DFT results

We ran rev-vdW-DF2//r2SCAN+rVV10 on the reaction SiH2(NEt2)2 → SiH(NEt2)2* + H* (SiH2(NEt2)2 = bis(diethylamino)silane) at a full inhibitor layer of butanethiol (bound by BuSH → C4H9S* + ½ H2; 5.9 per nm²) on clean molybdenum (110) surface (1.54 nm² cell) (remark: not checked against measurements; a surface atom is drawn up, over an unknown barrier; from a constrained structure, not a true saddle) and found that its energy of the transition state with respect to the separated reactants is 6.15 eV and its activation energy from the adsorbed state is 6.61 eV. We ran HSE06//r2SCAN+rVV10 on the removal of one surface atom as H2O(g) on 4.5 HF/nm² adsorbed on hydroxylated monoclinic ZrO2(-111) with an initial bridging-OH coverage of 4.5 nm⁻² (1.33 nm² cell) (remark: not checked against measurements; a rebuilt layer, which a real surface needn't reach; an upper bound) and found that its ΔE_removal at the most favorable site found, with any ligands drawn from the surface is 1.09 eV. We ran DFT (r2SCAN) on GaAs (F-43m) with C on 1.56% of the Ga sites (3.4×10²⁰ cm⁻³) (periodic array of neutral dopants, at the undoped r2SCAN lattice, no spin-orbit coupling) (remark: not checked against measurements; its carriers are neither clearly free nor bound; the conduction band edge is ill-defined) and found that its change in energy on doping of the lowest level arising from the conduction band edge splitting is -0.587 eV, its fraction of conduction-band-edge spectral weight in the lowest of the split levels is 29 %, its change in energy on doping of the second-lowest level arising from the conduction band edge splitting is 0.135 eV and its spectral weight of the second-lowest level formed by splitting of the conduction band edge Ec is 66 %. We ran LAK on r2SCAN geometries on an O atom (bonded to 1 In, 2 Ga and 1 Zn; 2.74 Å from the defect) at an O vacancy holding two H (charge 0; as two H on metals; the missing O was bonded to 2 In, 1 Ga and 1 Zn; nearest metals Zn at 1.9 Å, Ga at 2.1 Å, In at 2.5 Å, In at 3.1 Å and In at 3.6 Å) in amorphous In-Ga-Zn-O (In:Ga:Zn = 3:2:1) (remark: such values missed their lab check; a learned potential made the glass) and found that its ¹⁷O quadrupole coupling C_Q (eQV_zz/h) is 1.52 MHz. When LaCl3(OH2)⁻(g) → LaCl2(OH2)(g) + Cl⁻(g) is calculated with ωB97M-V//ωB97X-D3(BJ) (remark: not checked against measurements), the ΔE of dissociation at 0 K is 2.84 eV. When an O atom (bonded to 2 In and 2 Zn; to 2 In and 1 Zn without the defect; 3.38 Å from the defect) at an O vacancy (charge +2; the missing O was bonded to 1 In, 1 Ga and 2 Zn; nearest metals Ga at 2.2 Å, In at 2.4 Å, Zn at 2.7 Å, Zn at 2.9 Å and Ga at 3.3 Å) in amorphous InGaZnO4 (cooled at 270 K/ps) is calculated with LAK on r2SCAN geometries (remark: such values missed their lab check; a learned potential made the glass), the ¹⁷O quadrupole coupling C_Q (eQV_zz/h) is 3.02 MHz. When the reaction H* + H* → H2(g) (recombinative desorption) at an adatom and the nearest rest atom (Ge-H and Ge-H) on otherwise clean Ge(111)-2x2 adatom structure (1.66 nm² cell) is calculated with rev-vdW-DF2//r2SCAN+rVV10 (remark: not checked against measurements; other bonds change too), the net reaction energy to the desorbed, separated products is 0.19 eV, the surface reaction energy excluding product desorption is 0.16 eV and the ΔE_des of the gaseous product is 0.03 eV. We ran scalar-relativistic PBE0 on an isolated pair of neutral N and Tl atoms (lowest electronic state found, relative to the separate atoms) (remark: not checked against measurements) and found that its potential energy of interaction with the atoms 0.5 Å apart is 901.6 eV, its potential energy of interaction with the atoms 0.6 Å apart is 501.4 eV and its potential energy of interaction with the atoms 0.7 Å apart is 288.3 eV. We ran DFT (r2SCAN) on the asymmetric 44.4° grain boundary (1 -11 5)/(-1 -1 1) (Σ21) in fcc Ir and found that its areal excess volume is 0.34 Å and its shortest Ir–Ir interatomic distance is 2.46 Å. When a pseudomorphic Os overlayer on Hf(0001) is calculated with DFT (PBEsol) (remark: the same calculation in r2SCAN+rVV10 missed its lab check on wetting), the incremental formation energy per atom of layer 1 vs. unstrained bulk metal (negative values indicate wetting) is 0.77 eV, the ΔE per atom for adding monolayer 2 from unstrained bulk metal is 1.83 eV, the ΔE per atom for adding monolayer 3 from unstrained bulk metal is 0.96 eV, the energy per unit area to cover the bare substrate with one monolayer taken from the bulk metal is 1.42 J/m2, the per-atom atomization energy of the first adsorbed monolayer, to free atoms and the bare substrate is 8.69 eV and the subsurface burial energy of the first monolayer, per atom (negative if burial is favored) is -0.64 eV. We ran ωB97M-V//r2SCAN+rVV10 on HF adsorbed on α-quartz SiO2(0001) with 9.7 × 10¹⁴ geminal silanols per cm² (coverage 0.70 per nm², intact) (remark: the same calculation in r2SCAN+rVV10 missed its lab check) and found that its adsorption energy, defined as E(adsorbate/surface) − E(surface) − E(free adsorbate) is -0.46 eV. We ran optB88-vdW//rev-vdW-DF2 on the CH2C/TiSi2(021) adsorption system (C49 phase, Si outermost layer, axes ordered a < c < b) (remark: the same calculation in rev-vdW-DF2 missed its lab check) and found that its formation energy referenced to gas-phase CH4 and H2 is 2.17 eV.